[LAK] Y4ZrTa3As4 (C2/m) (remark: doubtful: it includes the strain energy of another functional's geometry): energy of mixing from YZrAs and YTaAs in the I4/mmm structure = 6.824 meV/atom